Relaxed structures from a DFT study of Ga on P's site at the In core of the 30° Shockley partial in InP (F-43m)

They can include metastable forms and reference structures, such as a clean host or a free molecule. Learned potentials proposed many of the starting structures, and made any amorphous part.

The defect in the dipole's cell (GaIn288P287, charge +1, net moment 1 μB), relaxed in r2SCAN:
576
Lattice="22.3452 -20.4671 0.9988 21.172 20.4671 -0.9253 0 0 16.707" pbc="T T T"
P 13.005 9.792 -0.406
In 15.428 10.65 -0.292
In 29.907 10.642 -0.336
P 15.454 13.219 -0.288
P 17.895 6.39 -0.228
P 25.141 6.374 -0.183
In 20.312 7.231 -0.187
In 27.542 7.23 -0.232
P 20.283 9.786 -0.212
P 27.51 9.782 -0.249
In 22.696 10.632 -0.202
P 22.697 13.188 -0.172
In 25.103 14.038 -0.201
In 17.882 14.06 -0.195
P 22.806 2.967 -0.095
In 17.968 3.839 -0.15
In 25.208 3.82 -0.108
P 17.95 16.62 -0.119
P 25.129 16.593 -0.123
In 20.379 17.478 -0.078
In 15.861 0.445 0.039
In 22.94 0.415 0.038
P 13.524 -0.477 0.142
In 20.698 -2.983 0.175
In 13.547 -3.032 0.294
In 27.973 -2.998 0.256
P 30.524 -7.232 0.396
P 32.971 -3.741 0.383
In 11.174 -6.564 0.485
In 32.943 -6.327 0.484
P 11.225 -4.049 0.494
P 8.736 -7.284 0.62
In 6.346 -3.005 0.735
In 35.419 -2.892 0.793
P 6.397 -0.442 0.869
In 4.064 0.471 0.984
P 42.948 -0.431 1.078
In 40.548 0.434 1.121
P 35.611 -0.357 1.239
P 4.412 3.005 1.24
In 6.863 3.835 1.303
P 6.923 6.391 1.421
In 35.922 3.925 1.539
P 9.978 -0.636 1.631
P 35.965 6.468 1.572
In 9.361 7.206 1.618
P 11.894 2.923 1.718
P 33.519 3.142 1.722
In 31.134 7.31 1.738
P 31.126 9.849 1.745
In 11.793 10.674 1.663
In 14.303 3.829 1.846
P 14.245 6.386 1.764
In 16.667 7.236 1.846
P 16.65 9.795 1.805
In 26.309 10.631 1.848
In 28.807 3.843 1.939
P 21.525 6.379 1.909
P 28.755 6.399 1.854
In 23.935 7.226 1.906
P 23.903 9.781 1.885
In 19.07 10.641 1.87
P 19.087 13.2 1.894
P 26.303 13.185 1.874
In 21.503 14.05 1.922
P 19.185 2.977 1.96
P 26.417 2.972 1.989
In 21.596 3.824 1.984
P 21.563 16.608 2.005
In 23.975 17.472 1.988
P 24.149 -0.444 2.141
P 31.254 -0.445 2.051
In 12.246 0.413 2.144
In 19.351 0.429 2.144
In 26.535 0.419 2.135
In 21.941 -16.614 2.241
P 16.95 -0.423 2.19
P 19.533 -17.476 2.288
P 22.007 -14.056 2.332
In 24.423 -13.208 2.339
In 21.988 -6.391 2.344
P 21.919 -3.836 2.27
In 17.1 -2.976 2.302
In 24.33 -2.995 2.283
In 33.511 0.664 2.332
In 17.203 -13.178 2.399
P 17.199 -10.627 2.428
P 24.443 -10.649 2.372
In 19.609 -9.786 2.377
In 26.864 -9.809 2.418
P 19.578 -7.232 2.36
P 26.85 -7.249 2.389
In 14.75 -6.397 2.449
P 14.707 -3.842 2.409
P 29.223 -3.843 2.369
In 31.64 -2.955 2.405
In 29.272 -6.402 2.464
In 9.961 -3.101 2.476
P 31.727 -10.685 2.562
In 12.373 -9.808 2.572
P 12.354 -7.26 2.611
P 34.161 -7.216 2.597
In 7.532 -6.436 2.717
In 36.595 -6.387 2.796
P 7.559 -3.885 2.773
In 7.828 0.431 2.799
P 36.656 -3.824 2.863
In 39.106 -2.997 2.985
P 2.977 -0.436 3.088
In 0.589 0.44 3.134
P 39.368 -0.447 3.204
In 36.981 0.389 3.302
P 8.137 2.931 3.375
P 37.103 2.97 3.571
In 10.594 3.726 3.745
P 10.585 6.31 3.728
In 34.77 7.292 3.675
In 32.378 3.995 3.842
P 32.345 6.521 3.819
In 13 7.213 3.833
P 13.005 9.787 3.768
In 29.921 10.665 3.848
P 17.887 6.377 3.946
In 27.55 7.245 3.944
P 27.521 9.798 3.931
In 15.43 10.636 3.885
P 15.457 13.2 3.891
P 15.526 2.972 3.972
P 30.037 2.974 4.004
In 17.951 3.82 4.03
P 25.149 6.383 3.997
In 20.304 7.228 3.988
P 20.283 9.786 3.96
In 22.697 10.637 3.973
P 22.712 13.197 4.001
In 17.882 14.043 3.988
In 25.121 14.055 3.974
P 25.188 16.617 4.05
P 22.815 2.974 4.084
In 25.214 3.829 4.07
P 17.949 16.602 4.075
In 20.371 17.466 4.104
P 27.739 -0.45 4.239
P 20.58 -0.433 4.225
In 15.661 0.428 4.239
In 22.972 0.424 4.226
In 30.126 0.398 4.185
P 23.136 -17.47 4.325
In 25.556 -16.609 4.334
In 18.324 -16.617 4.384
P 25.63 -14.052 4.432
In 20.801 -13.201 4.425
P 23.204 -7.24 4.438
P 18.314 -3.835 4.384
P 25.558 -3.846 4.387
In 20.715 -2.985 4.354
In 27.975 -2.997 4.432
P 13.222 -0.433 4.37
P 18.391 -14.056 4.47
In 28.055 -13.208 4.5
P 20.812 -10.643 4.462
P 28.09 -10.646 4.518
In 16.001 -9.788 4.528
In 23.226 -9.797 4.457
P 15.972 -7.239 4.521
In 18.375 -6.388 4.452
In 25.623 -6.402 4.466
P 32.985 -3.729 4.543
In 13.473 -2.983 4.476
P 13.599 -10.638 4.629
In 30.518 -9.799 4.63
P 30.531 -7.224 4.569
In 11.111 -6.353 4.673
In 32.95 -6.317 4.656
P 11.055 -3.763 4.689
P 8.73 -7.251 4.802
In 6.433 -2.999 4.902
In 35.46 -2.974 4.967
P 6.743 -0.44 4.991
In 4.3 0.43 5.123
In 33.6 0.658 5.144
P 42.899 -0.442 5.268
In 40.518 0.435 5.325
P 35.846 -0.472 5.433
P 4.449 2.984 5.405
In 6.886 3.818 5.46
P 6.933 6.38 5.583
In 35.965 3.914 5.672
P 35.982 6.457 5.743
In 9.364 7.204 5.786
In 11.793 10.668 5.836
P 11.841 2.887 5.925
P 33.581 3.104 5.893
P 14.229 6.359 5.943
In 31.14 7.298 5.926
P 31.128 9.84 5.927
In 14.272 3.795 6.034
P 28.758 6.393 6.027
In 16.657 7.213 6.021
P 16.65 9.772 5.978
In 19.069 10.628 6.046
In 26.302 10.629 6.023
P 19.186 2.98 6.134
In 28.82 3.836 6.069
P 21.521 6.382 6.084
In 23.93 7.229 6.079
P 23.896 9.783 6.061
P 19.093 13.187 6.071
P 26.293 13.181 6.058
In 21.508 14.045 6.095
In 23.984 17.479 6.148
P 26.427 2.972 6.163
In 21.595 3.829 6.157
P 21.574 16.604 6.175
P 16.965 -0.433 6.288
P 24.171 -0.438 6.332
P 31.498 -0.374 6.257
In 19.358 0.431 6.281
In 26.566 0.42 6.321
In 21.933 -16.609 6.417
P 19.523 -17.475 6.458
P 22.003 -14.052 6.508
In 24.418 -13.196 6.516
P 24.445 -10.638 6.548
P 19.58 -7.23 6.544
In 21.992 -6.389 6.523
P 14.706 -3.852 6.536
P 21.924 -3.833 6.455
P 29.258 -3.818 6.536
In 17.098 -2.984 6.459
In 24.335 -2.991 6.461
In 17.215 -13.177 6.571
P 17.204 -10.626 6.611
In 19.613 -9.784 6.556
In 26.868 -9.797 6.597
P 26.863 -7.235 6.564
In 14.755 -6.405 6.607
In 29.287 -6.384 6.636
In 31.679 -2.915 6.571
In 12.102 0.404 6.565
P 31.727 -10.687 6.736
In 12.371 -9.813 6.708
P 12.355 -7.267 6.701
P 34.16 -7.222 6.77
In 7.522 -6.447 6.91
In 9.923 -3.099 6.917
In 36.601 -6.423 6.983
P 7.524 -3.901 6.997
P 36.667 -3.864 7.054
In 39.104 -3.002 7.173
P 3.019 -0.427 7.177
In 7.681 0.447 7.227
In 0.629 0.441 7.253
P 39.363 -0.449 7.421
In 36.998 0.469 7.492
P 8.091 2.965 7.577
P 9.932 -0.627 7.742
P 37.123 3.014 7.745
In 34.77 7.297 7.84
In 10.56 3.742 7.941
P 10.573 6.319 7.906
P 13.004 9.782 7.942
In 32.377 3.91 7.978
P 32.365 6.456 7.99
In 12.995 7.21 8.009
In 29.904 10.643 8.024
P 15.553 2.978 8.146
P 17.89 6.392 8.127
In 27.539 7.23 8.114
P 20.279 9.788 8.143
P 27.508 9.783 8.105
In 15.437 10.611 8.061
P 15.473 13.167 8.066
P 30.019 3.001 8.178
In 17.964 3.841 8.203
In 25.207 3.825 8.236
P 25.138 6.378 8.171
In 20.307 7.233 8.166
In 22.691 10.634 8.152
P 22.694 13.19 8.184
In 17.891 14.036 8.163
In 25.099 14.04 8.154
P 17.967 16.596 8.25
P 25.126 16.594 8.233
In 30.221 0.457 8.306
P 22.806 2.971 8.257
In 20.392 17.468 8.28
P 20.538 -0.428 8.403
P 27.831 -0.436 8.403
In 15.856 0.446 8.393
In 22.942 0.418 8.396
P 23.144 -17.47 8.49
In 25.566 -16.612 8.492
In 20.699 -2.98 8.529
P 13.52 -0.478 8.496
In 18.357 -16.606 8.568
P 25.633 -14.055 8.597
P 18.399 -14.049 8.648
In 20.808 -13.196 8.606
P 20.819 -10.639 8.639
In 23.233 -9.793 8.636
P 23.214 -7.235 8.614
In 18.362 -6.383 8.629
In 25.631 -6.394 8.64
P 18.293 -3.827 8.562
P 25.575 -3.835 8.56
In 13.545 -3.032 8.649
In 27.994 -2.991 8.595
In 28.061 -13.222 8.667
P 28.089 -10.656 8.692
In 15.986 -9.785 8.704
P 15.953 -7.231 8.701
P 30.524 -7.233 8.745
P 32.967 -3.752 8.721
P 13.574 -10.619 8.803
In 30.514 -9.809 8.806
In 11.171 -6.563 8.841
In 32.945 -6.343 8.834
P 11.223 -4.049 8.849
P 8.734 -7.283 8.978
In 6.343 -3.003 9.091
In 35.432 -3.02 9.129
P 6.395 -0.441 9.225
In 4.061 0.47 9.342
P 42.997 -0.443 9.43
P 35.765 -0.472 9.53
In 40.617 0.436 9.479
P 4.408 3.004 9.594
In 6.86 3.831 9.656
P 6.919 6.386 9.774
In 35.998 3.915 9.865
P 35.978 6.455 9.912
P 9.975 -0.636 9.985
In 9.357 7.197 9.97
In 11.789 10.653 10.013
In 33.628 0.638 10.143
P 11.892 2.922 10.072
P 33.579 3.134 10.1
P 14.242 6.384 10.118
In 31.144 7.286 10.079
P 31.13 9.829 10.096
In 14.301 3.828 10.201
P 28.756 6.4 10.199
In 16.666 7.231 10.206
P 16.649 9.788 10.172
P 23.898 9.784 10.238
In 19.069 10.636 10.23
In 26.304 10.633 10.199
P 26.301 13.187 10.228
P 19.18 2.979 10.313
P 26.417 2.97 10.33
In 21.59 3.827 10.333
In 28.799 3.849 10.254
P 21.519 6.381 10.262
In 23.928 7.229 10.257
P 19.086 13.195 10.261
In 21.502 14.048 10.282
In 23.974 17.471 10.348
P 21.562 16.606 10.371
P 16.944 -0.424 10.542
P 24.182 -0.439 10.482
P 31.4 -0.438 10.483
In 12.243 0.412 10.498
In 19.344 0.43 10.495
In 26.579 0.419 10.46
P 19.541 -17.474 10.642
In 21.95 -16.611 10.595
P 21.927 -3.833 10.621
In 24.34 -2.991 10.632
P 22.009 -14.054 10.686
In 17.216 -13.179 10.748
In 24.425 -13.206 10.692
P 24.444 -10.647 10.725
In 19.612 -9.785 10.728
P 19.581 -7.231 10.712
P 26.853 -7.243 10.741
In 21.993 -6.388 10.695
P 29.232 -3.833 10.715
In 17.099 -2.977 10.655
P 17.202 -10.629 10.779
In 26.864 -9.806 10.771
In 14.749 -6.4 10.802
In 29.276 -6.401 10.814
P 14.705 -3.844 10.763
In 9.959 -3.1 10.831
In 31.664 -3.005 10.774
P 31.72 -10.696 10.915
In 12.372 -9.813 10.923
P 34.152 -7.24 10.949
P 12.353 -7.266 10.964
In 36.6 -6.455 11.141
In 7.528 -6.433 11.072
P 7.556 -3.883 11.128
P 36.665 -3.908 11.196
In 7.826 0.431 11.155
In 39.096 -3.019 11.339
P 39.425 -0.467 11.534
P 2.978 -0.437 11.45
In 0.59 0.438 11.507
In 37.073 0.411 11.639
P 8.136 2.93 11.729
P 37.126 2.991 11.931
In 34.778 7.272 12.023
In 10.593 3.725 12.1
P 10.584 6.308 12.083
P 13.002 9.785 12.125
In 32.334 3.953 12.2
P 32.354 6.482 12.161
In 12.999 7.212 12.189
In 29.92 10.663 12.191
P 15.525 2.973 12.326
P 17.885 6.378 12.307
P 25.145 6.383 12.344
In 20.303 7.227 12.345
In 27.544 7.246 12.289
P 20.282 9.785 12.32
P 27.52 9.798 12.279
In 15.427 10.638 12.251
In 22.696 10.637 12.33
P 15.449 13.203 12.265
In 17.873 14.051 12.349
In 25.12 14.055 12.33
P 22.809 2.972 12.428
P 29.991 3 12.353
In 17.951 3.821 12.386
In 25.207 3.83 12.41
P 22.711 13.196 12.36
P 17.931 16.611 12.444
P 25.188 16.616 12.408
In 30.127 0.457 12.54
In 20.356 17.469 12.464
P 27.763 -0.452 12.574
P 20.579 -0.436 12.568
In 15.659 0.428 12.594
In 22.97 0.421 12.556
P 23.132 -17.472 12.684
In 18.352 -16.604 12.749
In 25.553 -16.614 12.69
P 18.314 -3.838 12.736
P 25.564 -3.842 12.739
In 20.715 -2.987 12.704
P 13.22 -0.433 12.724
P 25.624 -14.058 12.786
P 18.396 -14.046 12.827
In 20.808 -13.196 12.782
P 20.813 -10.639 12.816
In 23.228 -9.795 12.811
P 23.205 -7.237 12.791
In 18.374 -6.391 12.803
In 25.624 -6.401 12.819
In 13.473 -2.983 12.829
In 27.984 -3.004 12.787
In 28.048 -13.22 12.854
P 28.076 -10.66 12.871
In 15.999 -9.795 12.88
P 30.497 -7.257 12.925
P 15.971 -7.245 12.872
P 32.914 -3.818 12.906
P 13.597 -10.655 12.977
In 30.502 -9.825 12.984
In 11.11 -6.355 13.025
In 32.916 -6.387 13.015
P 11.056 -3.765 13.041
P 8.73 -7.254 13.151
In 35.36 -2.999 13.195
In 6.432 -2.997 13.258
P 6.741 -0.439 13.349
In 4.297 0.429 13.485
P 42.875 -0.438 13.631
Ga 35.718 -0.465 13.672
In 40.484 0.431 13.712
P 4.448 2.983 13.761
In 6.886 3.817 13.815
P 6.933 6.379 13.937
In 35.959 3.898 14.053
P 35.97 6.447 14.1
In 9.364 7.203 14.141
In 33.499 0.62 14.231
In 11.794 10.669 14.195
P 11.842 2.888 14.28
P 33.527 3.15 14.279
P 14.23 6.362 14.3
In 31.137 7.296 14.262
P 16.647 9.782 14.344
P 31.127 9.838 14.267
In 14.274 3.798 14.39
In 28.782 3.854 14.442
P 21.524 6.378 14.438
P 28.751 6.404 14.374
In 16.656 7.22 14.381
In 23.933 7.225 14.433
P 23.9 9.779 14.415
In 19.068 10.633 14.404
In 26.305 10.626 14.376
P 19.089 13.193 14.429
P 26.296 13.178 14.41
P 19.189 2.977 14.487
P 26.402 2.969 14.506
In 21.598 3.825 14.509
In 21.505 14.049 14.451
P 21.569 16.607 14.53
In 23.98 17.48 14.503
P 16.967 -0.434 14.639
In 19.361 0.428 14.63
In 26.534 0.417 14.644
P 24.147 -0.446 14.665
P 31.276 -0.426 14.681
P 19.52 -17.475 14.828
In 21.93 -16.611 14.778
P 21.92 -3.838 14.807
In 17.098 -2.985 14.811
In 24.331 -2.997 14.813
P 22.001 -14.054 14.865
In 17.205 -13.182 14.929
In 24.415 -13.2 14.872
P 24.439 -10.643 14.903
In 19.608 -9.788 14.91
P 19.576 -7.233 14.897
P 26.849 -7.245 14.921
In 21.988 -6.393 14.877
P 14.707 -3.854 14.889
P 29.231 -3.838 14.903
In 12.105 0.405 14.919
P 17.198 -10.63 14.965
In 26.861 -9.806 14.953
In 14.755 -6.407 14.959
In 29.272 -6.402 14.998
In 31.657 -2.968 14.955
P 31.727 -10.689 15.09
In 12.372 -9.819 15.058
P 12.356 -7.273 15.051
P 34.155 -7.222 15.131
In 7.524 -6.449 15.26
In 36.579 -6.355 15.332
P 7.527 -3.903 15.349
In 9.925 -3.099 15.27
P 36.605 -3.776 15.384
In 39.056 -2.96 15.524
P 3.005 -0.425 15.535
In 0.609 0.439 15.616
In 7.685 0.449 15.581
P 39.245 -0.405 15.781
In 36.834 0.548 15.844
P 8.094 2.967 15.931
P 9.935 -0.627 16.095
P 37.112 3.07 16.147
In 34.762 7.298 16.203
In 10.563 3.746 16.296
P 10.576 6.324 16.262
P 32.343 6.498 16.344
In 32.322 3.961 16.379
In 12.997 7.219 16.365
P 15.556 2.978 16.499
P 29.974 3.012 16.532
In 30.051 0.467 16.714
P 23.143 -17.473 16.848
In 25.565 -16.612 16.848
P 27.7 -0.453 16.755
P 20.536 -0.431 16.754
In 18.347 -16.589 16.932
P 18.291 -3.828 16.915
P 25.557 -3.846 16.917
P 25.633 -14.056 16.951
P 18.398 -14.035 17.007
In 20.806 -13.192 16.961
In 28.061 -13.223 17.021
P 28.089 -10.657 17.046
P 20.816 -10.637 16.994
In 23.229 -9.796 16.991
P 23.205 -7.24 16.969
In 18.36 -6.384 16.983
In 25.621 -6.402 16.998
In 15.984 -9.785 17.059
P 15.952 -7.23 17.054
P 13.572 -10.617 17.156
In 30.515 -9.807 17.16
